crystal & symmetry & functional & C44 [GPa] & νH & polycrystalline longitudinal sound velocity [km/s] & polycrystalline transverse sound velocity [km/s] & Debye temperature derived from elastic moduli [K] \\
\hline
alpha-rubidium azide & I4/mcm & DFT (r2SCAN) & 10.09 & 0.287 & 3.651 & 1.994 & 250.0 \\
KMo3Te3 & P63/m & DFT (r2SCAN) & 17.60 & 0.245 & 2.996 & 1.740 & 190.7 \\
Sc2Te3 (scandium(III) telluride) & R-3 & SevenNet-l3i5 (machine-learned potential) & 18.85 & 0.255 & 3.188 & 1.828 & 193.4 \\
TaRu5Si4 & P4/mmm & PET-OMAD-S (machine-learned potential) & 83.99 & 0.341 & 5.963 & 2.926 & 417.0 \\
MnAu2Ag & I-4m2 & SevenNet-l3i5 (machine-learned potential) & 23.48 & 0.423 & 3.211 & 1.173 & 153.4 \\
CoNiCu3 & I4mm & EAM (force field) & 87.28 & 0.308 & 4.940 & 2.602 & 383.5 \\
HfNb2VC4 & I4/mmm & MACE-MPA-0 (machine-learned potential) & 150.0 & 0.241 & 7.823 & 4.568 & 675.6 \\
BaMgAsH & P3m1 & SevenNet-0 (machine-learned potential) & 20.49 & 0.271 & 3.750 & 2.102 & 244.5 \\